- LaCu₃Al₂Ta₂O₁₂ (Pn3̄), neutral O vacancy defect (VO), O-rich conditions: r2SCAN defect formation enthalpy ΔHf 4.7 eV
- CsY₂Zr₂NbN₆ (P3̄m1): r²SCAN+rVV10 net magnetization 0.0 μB/atom
- (100) defect chalcopyrite CdAl₂Te₄ surface (I4̄): r²SCAN+rVV10 ionization energy 5.6 eV
- Zr₂TiGe₂C₂ (P3̄m1): PBEsol rigidity modulus 97 GPa, modulus of elasticity in tension 241 GPa
- AgAu₂Al₆ (P3̄m1): r2SCAN formation energy from the elements -0.3 eV per atom
- Mg2BeAsBrCl2 (P-3m1): r2SCAN formation energy from the elements -1.4 eV per atom
- BS (P6̄2c): r²SCAN+D4 net magnetization 0.0 μB/atom
- BaCuInS₃ (Cmcm), elements: metals: r2SCAN lowest antisite pair formation energy 1.00 eV
- NaAgAl₂O₄ (Pc): r²SCAN+rVV10 rigidity modulus 42 GPa, modulus of elasticity in tension 112 GPa
- ErCuO₂ (I4₁/amd): HSE06 formation energy from the elements -2.4 eV per atom
- K₂S₃O₆ (Pnma), P substitutional on S (PS): the study of a defect (r²SCAN, along one configuration coordinate) Huang-Rhys factor of the defect 19.5, RT width of the acceptor PL band 0.75 eV
- NaSr₄SiS₄ (P4̄b2), spin polarization neglected: r2SCAN formation energy from the elements -1.9 eV per atom
- LiBiMg7Sn3O16 (P1): HSE06 computed band gap 3.3 eV
- (010) MgIn₂SnN₄ surface (Pc): the study of adsorption in HSE06+D4 (starting from r²SCAN+rVV10's structures) energy of adsorption of sulfur from D4-corrected HSE06 -0.50 eV
- Mn₂RuAg (P4/nmm): r2SCAN highest magnetic moment on any atom 3.82 μB, saturation magnetization 0.00 T, abs((N_↑ − N_↓)/(N_↑ + N_↓)) at EF 0.00 %, lowest energy among non-FM spin configurations, referenced to FM -208 meV per magnetic atom
- Ba₂CmMoO₆ (P1̄): r²SCAN+U average volume per atom 15 A^3/atom